Calculated properties

formula, symmetry, system, functional, remark, result, observed
"conversion of the ring substituent C(C)(CH3) to C(C)(CH2) in adsorbed cyclo[C(C(C)(CH3))CHCC(C)CHCH], with release of H* onto Ru(10-11)", -, -, RPBE//rev-vdW-DF2, not checked against measurements, "reaction energy E_rxn, non-interacting separate adsorbates 0.34 eV", -
SiHCl3 adsorbed on Mo/Si-terminated tetragonal MoSi2(110), -, -, rev-vdW-DF2, -, "adsorption-induced change in zero-point energy -0.04 eV; net Bader charge of the adsorbate -0.69 e; work-function difference between the surface with and without the adsorbate, one adsorbate per 1.25 nm² 0.58 eV; wavenumber of the stiffest harmonic adsorbate mode 1634 cm-1", -
H-covered 4H-SiC(0001) with one adatom bound to each topmost Si, -, "etch step (*C)3SiH + NF2(g) → (*C)3Si• + NHF2(g) (NF2• taking H), simulation box with 0.98 nm² in-plane area", HSE06-D3(BJ)//r²SCAN+rVV10, this method missed its lab check on barriers; on the hexagonally stacked one of this polytype's two terraces; semilocal DFT tends to lower or remove radicals' barriers, "energy barrier from the adsorbed reactants to the transition state 0.79 eV; barrier height relative to the separated reactants 0.69 eV; reverse barrier from the adsorbed products 0.25 eV; max(E_later − E_earlier) over all pairs of states on the reaction pathway, desorption included 0.79 eV", -
Si–O bond cleavage by H2O in the aluminum silicate cluster Si(OH)3-OAl(OH)2(H2O) in aqueous solution, -, "competing associative path, not the lowest found, 3 extra explicit waters, pure water", LC-ωPBE-D3(BJ)/SMD//B3LYP-D4, "this method missed its lab check; the metal has fewer neighbors than in many solids, so may react far more easily than its film; the metal may hold too few waters; forms with a further bridge, which can be much lower, were left out", "effective activation Gibbs energy at 25 °C (maximum rise above the lowest preceding minimum, reactants included) 81.9 kJ mol⁻¹", -
Al3Ti, I4/mmm, "Ti on Al's site, the 2b Al site, D022 structure", PBEsol + dilute-defect thermodynamics, not checked against measurements, effective defect formation energy in the stoichiometric compound at low temperature 1.25 eV, -
cleavage of the Ge–H bond in GeH3-H by aqueous HF, -, "1 M etchant, +3 explicit H2O, direct reaction, no adduct formed", DLPNO-CCSD(T)/CBS//B3LYP-D4 plus ωB97M-V/SMD solvation, this method missed its lab check, "relative Gibbs energy of the pre-reactive complex (25 °C, separated reactants as zero) 26.8 kJ mol⁻¹; Gibbs energy of the activated complex minus that of the isolated reactants at 25 °C (Ge–F formation and Ge–H rupture with 4-fold hydrogen transfer) 161.9 kJ mol⁻¹; relative Gibbs energy of the post-reaction complex (25 °C, separated reactants as zero) 23.1 kJ mol⁻¹", -
InGaZnO4 in the amorphous state, -, "O atom (bonded to 4 Zn; 2.61 Å from the defect) at an O vacancy holding one H (charge +1; as H on metal; the missing O was bonded to 1 In, 1 Ga and 2 Zn; nearest metals Ga at 2.0 Å, Zn at 2.2 Å, Zn at 2.4 Å, In at 3.0 Å and Ga at 3.1 Å)", r²SCAN, "such values missed their lab check; a learned potential made the glass; the sign means little, as η is near 1", ¹⁷O quadrupolar coupling constant C_Q 1.60 MHz; quadrupole asymmetry parameter η 0.90, -
free-standing (110) slab of tetragonal (P42/nmc) Hf0.5Zr0.5O2 with 4 cation layers, -, "2 H2O adsorbed on each side of the slab per 26 Å² cell, Hf and Zr on alternating planes, indexed to a 3.6 × 3.6 × 5.2 Å bulk cell", r²SCAN+rVV10, not checked against measurements, cation Bader charge averaged over cation layer 1 on both sides (layer 1 = outermost) 2.71 e; cation Bader charge averaged over cation layer 2 on both sides (layer 1 = outermost) 2.67 e, -
GaN (P63mc) with Te on 2.78% of the N sites (1.2×10²¹ cm⁻³), -, "periodic array of neutral dopants, at the undoped r2SCAN lattice, no spin-orbit coupling", LAK on r²SCAN geometries, not checked against measurements, "CBM energy of the doped crystal relative to the pristine CBM, after alignment at the host cores -0.056 eV; unfolded spectral weight of the conduction band minimum 92 %; projection of the CBM state onto Te 0.7 %", -
alpha-aluminum(III) oxide, -, "migration of the Cl_O–Vac_O pair, path: the lowest for long-range travel, charge +3", PBEsol, the pair may not be bound; not checked against measurements, migration energy ΔE_m 2.14 eV, -
scandium trialuminide, Pm-3m, "vacancy-mediated migration of Ru, Al-site substitutional–vacancy pair, vacancy also on the Al site", PBEsol on r²SCAN geometries, not checked against measurements, "vacancy–solute binding energy, positive for attraction -0.02 eV", -
Al, Fm-3m, "(310) surface, 15.8 Å slab, with a stepped cut in a cell of 6.31 × 7.98 Å", r²SCAN, -, E_vac − E_F 4.3 eV, Al (Fm-3m): work function 4.28 eV (clean metal electrode)
an extra Al atom in hydrogenated amorphous silicon carbonitride (SiCN:H) with 21% H, -, "charge +3, Fermi level at mid-gap, mean over cells' lowest sites", PBEsol on r²SCAN geometries, not checked against measurements; the glass is a bond-switching model; the guest binds to a flaw of the glass in some cells, solution energy referenced to bulk Al 1.46 eV; incorporation energy relative to an isolated Al atom -2.35 eV, -
In2O3 in the amorphous state, -, "reaction In-O + H2O → In-OH + H-O of one molecule with one In-O bond, single site chosen for a low-energy TS and product: bond length 2.07 Å, In under attack bound to 5 O, departing O bound to 3 In with angles of 90° and 143° to that bond", PBE0-D3(BJ) on r²SCAN+rVV10 geometries, "barely checked against measurements; a learned potential made the glass; other bonds change too; probably about 0.2 eV too low, to judge by coupled cluster on molecules; the search is unsure in glasses with a metal; includes the molecule's move from another atom, where it may react more easily; the attacked bond doesn't fully break; a higher saddle may lie on the way", E_a (from the molecule's lowest state next to the bond) 0.07 eV, -
a-Si3N4 surface bearing 4.3 NH2 groups and 4.3 NH groups per nm², -, "reaction Hf(NMe2)4 → HfC8H24N4* (in which the surface's N-Si bond parts; Hf(NMe2)4 = tetrakis(dimethylamido)hafnium), lateral cell area 1.16 nm², under 10 Pa of gas", transition-state theory on r²SCAN+rVV10, this method missed its lab check on sticking probabilities; its edge-sharing tetrahedra may be unusually reactive; one patch of a glass that a learned potential made; the adsorbed molecule has a nearly broken bond; the slab has a lower form; with estimated vibrations, "base-10 logarithm of the Arrhenius A factor for reaction from the adsorbed precursor state in s⁻¹ at 250 °C 13.1; log10 of the first-order rate constant for reaction of the adsorbed species, in s⁻¹, at 250 °C 0.8", -
isolated neutral C–Cd diatomic system, -, "lowest-energy electronic solution found, classical scattering integral over the repulsive part of the pair potential, energy as E_CM", scalar-relativistic r²SCAN, not checked against measurements, σ_MT(E = 100 eV) 2.59 Å²; σ_MT(E = 300 eV) 1.50 Å²; σ_MT(E = 1000 eV) 0.735 Å²; σ_MT(E = 3000 eV) 0.320 Å², -
gaseous In2(C2H7N2)2(Me)4 in the saturated vapor over solid In2(C2H7N2)2(Me)4 (C2H7N2 has SMILES CN(C)[NH-]), -, "hypothetical molecular crystal built by substitution in the Ga analogue's structure, P-1, 1 f.u. in the primitive cell", PBE0-D4//rev-vdW-DF2, "the same calculation in rev-vdW-DF2 missed its lab check on differences between like compounds; melting and decomposition are ignored; this method overstates metal-organics' vapor pressures, on average over tenfold; the real compound may be bridged, and far less volatile", molar fraction at a saturation vapour pressure of 1 Torr 1, -
Ga2O3 in the amorphous state, -, "O atom (bonded to 3 Ga; 2.45 Å from the defect) at an O vacancy (charge 0; the missing O was bonded to 3 Ga; nearest metals Ga at 1.5 Å, Ga at 1.6 Å, Ga at 2.5 Å, Ga at 3.3 Å and Ga at 3.3 Å)", r²SCAN, not checked against measurements; a learned potential made the glass; with the core hole its sign may differ, "O 1s binding energy shift in the initial-state approximation, relative to the O mean in the pristine film 0.34 eV; defect-induced initial-state shift in the O 1s binding energy of the same atom 0.36 eV", -
Al substituting for Ta in amorphous Ta2N, -, mean of the per-site values, PBEsol on r²SCAN geometries, not checked against measurements; a learned potential made the glass; sites were chosen for an easy hop of the host's atom, "dopant–vacancy pair binding energy, adjacent Ta vacancy, positive if attractive 0.08 eV; activation barrier for a jump into an adjacent vacant Ta site 0.32 eV; vacancy-hop activation energy relative to Ta self-diffusion (migration barrier difference minus binding energy) -0.52 eV", -
[RuF4(H2O)2]2- in aqueous media, -, "octahedrally coordinated, singlet spin state", ωB97M-V/SMD//B3LYP-D4 with no outer waters, -, IAO net charge q(Ru) 1.00 e; ⟨q_IAO⟩ of the F ligands -0.80 e; mean IAO fragment charge per aquo ligand 0.09 e; partial charge on the most positive H atom from intrinsic atomic orbital analysis 0.421 e, -
pristine p(2×2)-reconstructed Si(100) with buckled dimers, -, "Cl atom (bonded to Al, and to Si of the surface) of intact adsorbed AlMe2Cl, coverage 0.85 × 10¹⁴ cm⁻²", r²SCAN ΔSCF on r²SCAN+rVV10 geometries, "its lab check passed, but had no case like this; partly dissociated, with a bond stretched by over 18%; at best metastable, as a reacted form is lower", binding energy E_b of the chlorine 2p3/2 level with respect to the vacuum level of the surface without adsorbates (calibrated to one measured line) 204.60 eV, -
isolated neutral Ne–Mg diatomic system, -, "lowest state found, referenced to the free atoms", scalar-relativistic Hartree-Fock, not checked against measurements, interatomic potential energy U(r) at r = 2.4 Å 0.468 eV; interatomic potential energy U(r) at r = 2.6 Å 0.321 eV; interatomic potential energy U(r) at r = 2.8 Å 0.217 eV; interatomic potential energy U(r) at r = 3 Å 0.144 eV; interatomic potential energy U(r) at r = 3.25 Å 0.084 eV, -
a shorted capacitor of polar (Pca21) HfO2 (111) between Ru(0001) electrodes, -, "6 cation planes thick, hcp Ru strained to fit the film, abrupt single-domain model, polarization counted from cubic fluorite", TASK on r²SCAN+rVV10 geometries, not checked against measurements, out-of-plane electric field E_z inside the film (negative if antiparallel to P) 1.5 MV/cm, -
a-GaZnO (Ga:Zn = 1:1), -, "Zn atom (bonded to 4 O; 2.57 Å from the defect) at interstitial H (charge -1; as a hydroxyl; nearest metals Zn at 2.5 Å, Ga at 2.6 Å, Zn at 2.6 Å, Zn at 2.6 Å and Zn at 2.6 Å)", r²SCAN, "not checked against measurements; a learned potential made the glass; it may ionize in a larger cell; metals trap two of the electrons, and in HSE06 such forms are almost never as stable as charge +1; includes a lasting rearrangement of the glass; without the cell's charged background, about 0.2 eV higher per unit of positive charge; with the core hole its sign may differ", "Zn 1s binding energy shift in the initial-state approximation, relative to the Zn mean in the pristine film 0.20 eV; defect-induced initial-state shift in the Zn 1s binding energy of the same atom -0.16 eV", -
one Mg atom filling a single Si vacancy 0.6 Å beneath the Co/Si-terminated (100) facet of CoSi, -, -, r²SCAN+rVV10 on rescaled rev-vdW-DF2 geometries, the same calculation in rev-vdW-DF2 missed its lab check on pure metals; the slab may have a lower magnetic state, "E_seg (vs. equivalent site 4.4 Å deep, negative when this site is preferred) -0.40 eV", -
bare Cu(111), -, "one impact of a neutral 25 eV Ar atom, incident along the normal, aimed at a point 0.1 Å from the highest Cu atom, on a line that passes 0.10 Å from Cu at the top and 1.36 Å from Cu 2.1 Å below the top, slab at 0 K, depths below the host's highest atom, negative above it", r²SCAN molecular dynamics, "one trajectory, not a mean", slab KE at t = 1.2 fs 0.00 eV; slab KE at t = 7.1 fs 0.00 eV; slab KE at t = 13 fs 0.00 eV; slab KE at t = 19 fs 0.01 eV; slab KE at t = 25.6 fs 1.44 eV; slab KE at t = 27.1 fs 3.85 eV, -
atomic Cl adsorbate/Mo(111) system, -, -, RPBE//rev-vdW-DF2, the same calculation in rev-vdW-DF2 missed its lab check, "binding energy to the surface (negative if bound) -3.90 eV; formation energy (reference species: HCl(g), H2(g)) -1.70 eV", -
amorphous oxide with a metal composition of In:Ga:Zn = 1:1:2, -, "O atom (bonded to 1 In, 1 Ga and 2 Zn at 1.91 to 2.15 Å) (the lower in coupling of 2 such), pristine structure from quench run 4", r²SCAN with semicore states, such values missed their lab check; a learned potential made the glass, ¹⁷O quadrupolar coupling constant C_Q -3.03 MHz, -
gas-phase reaction MgCp2(NMe3) → MgCp2 + NMe3, -, -, PBE0-D3(BJ), -, d(Mg-N) to the leaving ligand in the reactant 2.479 Å; Wiberg-Mayer bond order to the leaving group (total) 0.13; relaxed force constant of the breaking bond 18 N/m; net charge on the dissociating ligand in the undissociated reactant from Bader analysis -0.01 e; electronic dissociation energy with fragments kept at their geometries in the reactant 79 kJ mol⁻¹, -
dissociation of gaseous ZrF4(CO)⁻ into ZrF4⁻ and CO, -, -, ωB97M-V//ωB97X-D3(BJ), not checked against measurements, D(0 K) 0.79 eV, -
gaseous AlH2(CH2CHCH2), -, 10 Pa mixed with 100 Pa of N2, unimolecular rate theory on CCSD(T)//PBE0-D3(BJ), the same calculation in ωB97M-V missed its lab check on main-group rates, log10(k_tot/s⁻¹) for one-step unimolecular decomposition at 100 °C -4.7; log10(k_tot/s⁻¹) for one-step unimolecular decomposition at 200 °C -1.0; log10(k_tot/s⁻¹) for one-step unimolecular decomposition at 300 °C 1.4; log10(k_tot/s⁻¹) for one-step unimolecular decomposition at 400 °C 3.1; T(k_tot = 0.01 s⁻¹) for one-step unimolecular decomposition 170 °C, -
"hydroxylated monoclinic ZrO2(-111), with 4.5 bridging OH per nm²", -, "etch step *Zr + *OH + HF(g) + NH3(g) → *Zr-F + H2O(g) + NH3(g) (HF turning OH into H2O, with NH3 as the proton's relay), 1.33 nm² cell", r²SCAN+rVV10, not checked against measurements, "combined adsorption energy of the two reactant molecules before reaction (negative = exothermic) -1.96 eV; overall reaction energy, separated reactants to separated products -0.51 eV; energy change from the separated reactants to the products as adsorbed, desorption not included -2.39 eV; total desorption energy of both gaseous products 1.88 eV", -